According to HSE06 hybrid DFT, Zr on Hf's site next to interstitial N in monoclinic HfO2 (P21/c) (charge +2, spin 1/2, about C1 symmetry, nucleus: Hf with 7 O at 2.03 to 2.26 Å and 1 N at 2.93 Å, 2.93 Å from the atom with the most spin) has a Voronoi spin population of the atom of 0.007 electrons, a net s-electron spin within the atom's projector augmented-wave sphere of 0.001 electrons, an integrated p spin density inside the atomic PAW sphere of 0.001 electrons and a d-projected spin magnetization within the atom's PAW sphere of 0.004 electrons.

At the DD-PBE0 on HSE06 geometries level, the Au_Si–Li_i complex in silicon (Si) (charge +1, spin 3/2, about C3v symmetry, nucleus: Si with 4 Si at 2.34 to 2.35 Å, 6.08 Å from the atom with the most spin, mean of 3 alike) (remark: the ground state is unsure) shows a Voronoi spin population of the atom of 0.031 electrons.